{"compound": "step HCl* → Cl* + H* on the Si-terminated TaSi2(10-12) surface with a Cl precoverage of 9.2 nm⁻²", "system": "1.53 nm² cell", "method": "RPBE//rev-vdW-DF2", "remark": "the surface itself rearranges; the layer has a lower arrangement that the search missed; the layer rearranges into a higher form than its reference, and a lower one may exist; may include a further rebuilding of the surface; the layer is metastable", "activation energy from the adsorbed reactant [eV]": 1.96}
{"compound": "reaction Ir(EtCp)(CO)2* → Ir(CO)2* + (EtCp)* on Ir(111) precovered with 7.4 O per nm²", "system": "1.61 nm² cell", "method": "r2SCAN+rVV10//rev-vdW-DF2", "remark": "the same calculation in rev-vdW-DF2 missed its lab check on clean surfaces' barriers", "activation energy from the adsorbed reactant [eV]": 0.43, "transition-state energy referenced to the vapour-phase reactant [eV]": -2.19, "change in apparent activation energy relative to the clean surface, both measured from the gas phase [eV]": 1.61}